Simulation summary

## gaseous ethylene glycol, O atom (bonded to H and C; O-C 1.43 Å), isolated molecule
r2SCAN ΔSCF on r2SCAN+rVV10 geometries results
core-level O 1s binding energy (from the vacuum level, calibrated to one measured line): 539.17 eV
core-level O 1s binding-energy shift (relative to O bonded to 2 H in gaseous H2O): -0.73 eV
initial-state part of the O 1s shift (relative to O bonded to 2 H in gaseous H2O): 0.27 eV
final-state (screening) part of the O 1s shift (relative to O bonded to 2 H in gaseous H2O): -1.00 eV

## cubic BAs (space group F-43m), Hf on B's site, charge +1, Hf relaxed off the site, no free-carrier scattering, 1e20 defects/cm³
PBEsol (partly with r2SCAN force constants) + T-matrix and Boltzmann transport results
remark: the same calculation in r2SCAN missed its lab check on dopants that give free carriers; from a small supercell, whose images affect the defect strongly
lattice thermal conductivity at 300 K (with only the defect's mass change): 121 W/(m K)
lattice thermal conductivity at 300 K (with only the defect's force-constant change): 112 W/(m K)

## Mo(110) (clean surface), tricarbonyl(trimethylenemethane)ruthenium adsorbed on a full inhibitor layer of butanethiol (bound by BuSH → C4H9S* + ½ H2; 5.9 per nm²), less one molecule per cell,, 1.54 nm² supercell
r2SCAN+rVV10 results
remark: not checked against measurements
molecular adsorption energy (negative if bound): -0.34 eV

## α-cristobalite SiO2(101) with 4.9 single silanols per nm², reaction O-H* + AlMe2(OiPr) → O-AlMe2* + iPrOH (first ligand exchange), 1.63 nm² cell
r2SCAN+rVV10 results
remark: not checked against measurements
adsorption energy before reaction (negative if bound): -1.67 eV
reaction energy (from the separated reactants to the separated products): -0.83 eV
reaction energy (from the separated reactants to the separated products, at the best site found): -1.17 eV
reaction energy (from the separated reactants to the adsorbed products, before desorption): -2.23 eV
desorption energy of the gaseous product: 1.40 eV

## bare W(110) slab, Cl atom (in ClSi; bonded to Si) of reacted Si2Cl6 (split into ClSi (on W), Cl2Si (on W) and 3 × Cl (on W)), surface concentration Γ = 0.88 nm⁻²
r2SCAN on r2SCAN+rVV10 geometries results
remark: other products may be lower
Bader charge of Cl (ground state): -0.75 e
Bader charge of Cl (with the core hole, counting its charge): -0.07 e
adsorbate's gain of Bader electrons with the core hole (which overstates the charge transfer): 0.94

## clean Si(001)-(2×1) with one subsurface C atom just below the reaction site, reaction PH3(g) → PH2* + H* (dissociative adsorption) at the two atoms of one dimer (bare Si and bare Si), 2.36 nm² surface cell
HSE06-D3(BJ)//r2SCAN+rVV10 results
remark: not checked against measurements
reaction energy (from the separated reactants to the product): -2.65 eV

## orthorhombic Hf0.5Zr0.5O2(100) on amorphous SiO2, Si atom (bonded to 3 O at 1.62 to 1.71 Å and 1 Hf at 2.99 Å; 1.3 Å from the defect's centre; 0.4 Å into the amorphous SiO2 from the interface) at an O vacancy (charge 0; 0.3 Å into the orthorhombic Hf0.5Zr0.5O2 from the interface) in a stack
PBEsol ΔSCF on HSE06 geometries results
remark: atoms' shifts narrowly missed their lab check; one small model of the interface; the alloy is an ordered stand-in; the frozen core made Si's shifts 12% too large in test molecules
core-level Si 2p binding-energy shift (relative to the same atom without the defect): -1.12 eV
initial-state part of the Si 2p shift (relative to the same atom without the defect): -0.59 eV
final-state (screening) part of the Si 2p shift (relative to the same atom without the defect): -0.53 eV

## InGaZnO₄ (amorphous, quench rate = 270 K/ps), O atom (bonded to 1 In, 2 Ga and 1 Zn; to 1 In and 2 Ga without the defect; 3.62 Å from the defect) at interstitial H (charge +1; as a hydroxyl; nearest metals Zn at 2.6 Å, Ga at 2.7 Å, In at 2.7 Å, Zn at 2.7 Å and Zn at 2.8 Å)
r2SCAN results
remark: such values missed their lab check; a learned potential made the glass
quadrupole coupling C_Q of ¹⁷O: -3.52 MHz
field-gradient asymmetry η: 0.79

## CoSi (space group P2₁3), random distribution of Si on the Co sublattice, 3.1 defects per 100 lattice sites, i.e. 6% of the Co sublattice
PBEsol results
root-mean-square displacement of the atoms from their lattice sites: 0.11 Å
largest principal strain against the perfect crystal at equal volume (in any cell, uncertain by up to 2 points): 0.5 %

## gaseous MnI(CO)⁺, sextet, cation of: carbonyliodomanganese
ωB97X-D3(BJ) results
Mn-I distance: 2.422 Å
Mn-C distance: 2.263 Å
C-Mn-I angle: 179 degrees

## β-Si₃N₄ (space group P6₃/m), Si-site Nb (Nb_Si), total magnetization (μB): 1 for q = -2, 0 for q = -3
HISS results
remark: one charge is never the lowest (negative U); one vibration describes it poorly; the carrier changes its orbital on the way; such barriers missed their lab check, and real ones can be far lower
classical capture barrier from the configuration-coordinate curves (electron capture at charge -2): 0.78 eV

## Al₂O₃ (space group R3̄c), cleavage along the (0001) plane, corundum lattice, split between atomic layers spaced by 0.48 Å, exposing aluminum on each side
HSE06 on r2SCAN geometries results
remark: not checked against measurements
relaxed work of separation (both faces together, in the 1×1 cell): 3.46 J/m²

## aqueous-phase oxidation by peroxyacetic acid of the Si-Si bond in silicon modeled as a SiH₂(OH)-SiH₂OH cluster, microsolvated by 3 additional H2O, c(etchant) = 1 mol/L, oxidation in multiple steps
ωB97M-V/SMD//B3LYP-D4 results
remark: this method missed its lab check
electronic energy of the reactant complex relative to the separated reactants: -41.9 kJ/mol
electronic energy of the first transition state relative to the separated reactants (Si-O forms and 2 H transfers): 7.6 kJ/mol
electronic energy of the intermediate relative to the separated reactants (adduct): -3.7 kJ/mol
electronic energy of the second transition state relative to the separated reactants (Si-O forms, Si-Si breaks and O-O breaks): 5.7 kJ/mol
electronic energy of the product complex relative to the separated reactants: -632.4 kJ/mol

## interstitial H in amorphous Ga-Zn oxide (Ga:Zn = 2:1), mean over 6 sites with 1 Ga + 1 Zn around the site
HSE06 results
remark: a learned potential made the glass; not checked against measurements
lowest single-hop barrier (charge -1, from H on metal to a hydroxyl): 1.37 eV

## neutral S atom interacting with a neutral Rh atom in vacuum, collision: head-on, energy: CM frame, electronic state: lowest found
scalar-relativistic CCSD(T) results
remark: not checked against measurements
distance of closest approach (at 1 eV): 1.608 Å
distance of closest approach (at 3 eV): 1.547 Å
distance of closest approach (at 10 eV): 1.414 Å
distance of closest approach (at 30 eV): 1.232 Å
distance of closest approach (at 100 eV): 1.000 Å
distance of closest approach (at 300 eV): 0.787 Å

## neutral Ag atom interacting with a neutral Ba atom in vacuum, lowest of the calculated electronic states
scalar-relativistic r2SCAN results
energy of the next electron configuration found above the lowest (0.9 Å apart): 0.34 eV
energy of the next electron configuration found above the lowest (1 Å apart): 0.25 eV
energy of the next electron configuration found above the lowest (1.1 Å apart): 0.57 eV
energy of the next electron configuration found above the lowest (1.2 Å apart): 0.69 eV
energy of the next electron configuration found above the lowest (1.3 Å apart): 0.67 eV
energy of the next electron configuration found above the lowest (1.4 Å apart): 0.56 eV

## interstitial H near the interface of nitrided SiO2 on the polar faces of 4H-SiC, 1.0 Å into the 4H-SiC from interface 1, the Si face, (0001), of 4H-SiC against nitrided SiO2, bonded to 1 C + 1 Si at charge +1, bonded to 2 Si at charge -1, Fermi level at the VBM of 4H-SiC, against H2 molecules
HISS results
remark: one site in one model; not checked against measurements
formation energy (charge +1): -0.16 eV
formation energy (charge 0): 2.38 eV

## a free-standing (100) film of 6 cation layers cut from polar orthorhombic (Pca21) ZrO2, polar axis c, at -1.5% biaxial strain, bare
one-shot HSE06 on r2SCAN+rVV10 orbitals and geometries results
remark: not checked against measurements; the k-mesh can miss a band edge
electron affinity (from the bulk band edge, mean of both faces): 3.04 eV

## MoSi₂ (space group I4/mmm), Mo-site Ga (Ga_Mo)
r2SCAN results
relaxation volume (225-site supercell): 4.8 Å³
distance from the defect atom to the nearest Si atom: 2.67 Å
Bader charge of the Ga defect atom: 0.33 e

## the intermediate in the aqueous cleavage of the Si-N bond of Si(NH2)2F-NHSiH3 (a cluster model of silicon nitride) by HF, no further explicit waters, etchant at 1 mol/L, associative path; at this point: adduct
ωB97M-V/SMD//B3LYP-D4 results
Si-N Wiberg bond order (bond to the leaving group): 0.36
intrinsic atomic orbital charge on the central Si: 1.85 e
intrinsic atomic orbital charge on the leaving N: -0.95 e

## Mg₂Ir₅ZnB₂ (space group P4/mbm), crystal structure from r2SCAN
PBEsol results
mean Fermi velocity: 6.83 ×10⁵ m/s

## Ag at the Σ5(001) twist GB in fcc Cu, substituted for Cu, areal solute concentration 3.13 atoms/nm²
LAK + Landauer transport results
remark: the same calculation in r2SCAN missed its lab check on pure metals' clean boundaries; may not be converged
specific resistance added to the clean boundary's: 0.006 fΩ m²
specific resistance: 0.163 fΩ m²
mean electron reflection probability: 15.2 %
Landauer conductance per area: 0.9361 ×10¹⁵ S/m²

## Si dangling bond (backed by two N and one O) with added OH near the interface of Si4O5N2 on Si(001), 1.9 Å into the a-Si₄O₅N₂ from interface 1
r2SCAN results
remark: one site in one model; this method missed its lab check
O-H bond length (charge state 0): 0.960 Å
harmonic O-H stretch wavenumber (charge state 0): 3846 cm-1
anharmonic O-H stretch wavenumber (charge state 0): 3680 cm-1
harmonic O-D stretch wavenumber (charge state 0): 2800 cm-1
anharmonic O-D stretch wavenumber (charge state 0): 2711 cm-1

## polar orthorhombic (Pca21) ZrO2 with Fe on 18.8% of the cation sites and compensating vacancies on 4.69% of the O sites, stress-free, one quasi-random Zr26Fe6O61 cell, uniform polarization reversal through the tetragonal structure
r2SCAN+rVV10 results
remark: not checked against measurements; includes an atom's hop to another site; an electronic state is unsure
energy of the reversed state relative to the start, with the dopants left in place: -25.6 meV per formula unit
spontaneous polarization (half the charge switched along c): 36.7 μC/cm²

## a parallel bilayer of MoS2 in AbA BcB stacking, under a vertical pressure of 1 GPa, sites lettered from the bottom, anions in capitals
r2SCAN+rVV10 results
remark: not checked against measurements
electron transfer from the lower layer to the upper: 2.29 ×10¹² cm⁻²

## FCC Rh symmetric tilt GB (Σ11, GB plane (332), rotation axis [11̄0])
RPBE results
remark: the same calculation in r2SCAN missed its lab check
grain boundary energy: 1.068 J/m²

## gaseous NF⁻, doublet, anion of: nitrogen monofluoride
ωB97X-D3(BJ) results
Hirshfeld charge on the N atom: -0.70 e
Hirshfeld charge on the F atom: -0.30 e
Hirshfeld spin population on the N atom: 0.92
Hirshfeld spin population on the F atom: 0.08

## antipolar Pbca HfO₂ doped with 12.5 cat.% Ce that successively fills adjacent cation planes perpendicular to the b axis of the polar phase, Hf₂₈Ce₄O₆₄ periodic cell, no epitaxial constraint, relaxed lattice
r2SCAN+rVV10 results
effective coordination number of Ce: 6.8
mean bond length of Ce: 2.269 Å
effective coordination number of Hf: 6.8
mean bond length of Hf: 2.139 Å
effective coordination number of O: 3.4
mean bond length of O: 2.149 Å

## Y(SiH₃)₃⁻(g) → Y(SiH₃)₂(g) + SiH₃⁻(g)
ωB97M-V//ωB97X-D3(BJ) results
remark: not checked against measurements
dissociation energy at 0 K: 2.77 eV

## Ru(0001) (clean surface), reaction C4H11OSi* + H2O → SiMe3(OMe) + OH* at a full inhibitor layer of methoxytrimethylsilane (bound by SiMe3(OMe) → SiC4H11O* + ½ H2; 2.5 per nm²), 1.57 nm² supercell
r2SCAN+rVV10 results
remark: this method missed its lab check on layers' densities and losses; some of the layer's molecules broke further as it was packed
transition-state energy (relative to the separated reactants): 0.42 eV
reaction energy (from the separated reactants to the adsorbed products): -0.38 eV
reaction energy (from the separated reactants to the separated products): 0.53 eV
reaction energy (from the separated reactants to the separated products, with the surface annealed): 0.39 eV
desorption energy of the gaseous product: 0.91 eV

## GaN (space group P6₃mc), S substituting for N at an a-type threading edge dislocation (TED), Burgers vector 1/3⟨11-20⟩, line along [0001], glide plane (1-100), core structure: 5/7 ring, one defect per 10.4 Å of line
r2SCAN results
distance from S to its nearest atom (at the core, charge +1): 2.32 Å
Löwdin charge of S (at the core, charge +1): -0.13 e
distance of its best site from the core's centre (charge +1): 3.6 Å
excess Voronoi volume of its best site in the clean core (charge +1): 18.4 %

## gas-phase dissociative ionization e⁻ + Al(acac)3 → Al(acac)2⁺ + acac + 2 e⁻, acac: acetylacetonato
ωB97M-V//ωB97X-D3(BJ) results
remark: not checked against measurements
thermochemical threshold energy at 0 K: 9.06 eV